With PET-OMat-S (machine-learned potential), we obtain for AuInSn (P6₃mc) a lowest optical phonon at the zone centre (negative if imaginary) of 29.48 cm⁻¹.

With LDA, we obtain for MnCo₃ (Pm-3m) a lowest optical phonon at the zone centre (negative if imaginary) of 233.7 cm⁻¹.

Calculations on ordered Ta₁.₅Nb₀.₅HfC₃ (P3m1) with PBEsol yield a lowest optical phonon at the zone centre (negative if imaginary) of 79.47 cm⁻¹, a resistivity from phonons at 300 K (in the basal plane) of 21.64 μΩ cm, a resistivity from phonons at 300 K (along c) of 22.15 μΩ cm, an electron-phonon coupling constant λ of 0.584 and an electrons' mean free path at 300 K of 5.620 nm.

Calculations on B2 PdAl (-1.2% biaxial strain in the (001) plane) with PBEsol (remark: doubtful: the k-mesh, or the interpolation on it, may be too coarse) yield a lowest optical phonon at the zone centre (negative if imaginary) of 239.0 cm⁻¹.

With PBEsol, we obtain for MoNi4 (I4/m) (-1.5% biaxial strain in the (001) plane) a lowest optical phonon at the zone centre (negative if imaginary) of 209.3 cm⁻¹.

Calculations on Au₂CuSn (R3m) (-1.5% biaxial strain in the (10-10) plane, other dimensions held) with PBEsol yield a lowest optical phonon at the zone centre (negative if imaginary) of 87.63 cm⁻¹.

With r2SCAN, we obtain for CuGaSeTe (I2₁2₁2₁) (+1.6% biaxial strain in the (100) plane) a lowest optical phonon at the zone centre (negative if imaginary) of 61.06 cm⁻¹.

With PBEsol, we obtain for AgZn2AlTe4 (I-42m) (at 1.5 GPa) a lowest optical phonon at the zone centre (negative if imaginary) of 37.74 cm⁻¹.

With PBEsol, we obtain for Ba4SeTe3 (Pmmm) (-1.6% biaxial strain in the (001) plane) a lowest optical phonon at the zone centre (negative if imaginary) of 38.50 cm⁻¹, a mean electronic relative permittivity of 6.201 and a long-wavelength refractive index (mean over directions) of 2.490.

With HSE06, we obtain for AuCuGa₂O₄ (P-6m2) (at 4 GPa) a lowest optical phonon at the zone centre (negative if imaginary) of 47.58 cm⁻¹.

With PBEsol, we obtain for tetragonal TlInTe₂ (I4/mcm) (at 6 GPa) (remark: doubtful: differences from other cells or methods may come from unequal k-meshes, smearings or other settings) a lowest optical phonon at the zone centre (negative if imaginary) of 34.50 cm⁻¹.

Calculations on ZnTiO₃ (Cmc2₁) with PBEsol yield a lowest optical phonon at the zone centre (negative if imaginary) of 47.39 cm⁻¹, a mean electronic relative permittivity of 6.087, a mean lattice thermal conductivity at 300 K of 2.982 W/(m K), a mean lattice thermal conductivity at 300 K with a single isotope of each element of 2.993 W/(m K) and a long-wavelength refractive index (mean over directions) of 2.467.

Calculations on Sc₂RuPd (P4/mmm) (on the lattice of Sc2RuNi) with PBEsol (remark: doubtful: differences from other cells or methods may come from unequal k-meshes, smearings or other settings) yield a lowest optical phonon at the zone centre (negative if imaginary) of 143.6 cm⁻¹.

With rigid-ion Morse (force field), we obtain for hexagonal Gd2O3 (P-3m1) (+1.12% shear strain between [1-100] and [0001]) a lowest optical phonon at the zone centre (negative if imaginary) of 88.52 cm⁻¹.

Calculations on AlB₄N₅ (Imm2) (at 6 GPa) with PBEsol yield a lowest optical phonon at the zone centre (negative if imaginary) of 291.9 cm⁻¹, a mean lattice thermal conductivity at 300 K of 223.5 W/(m K) and a mean lattice thermal conductivity at 300 K with a single isotope of each element of 254.5 W/(m K).

With PET-OMAD-S (machine-learned potential), we obtain for VNO (I4₁md) a lowest optical phonon at the zone centre (negative if imaginary) of -256.7 cm⁻¹.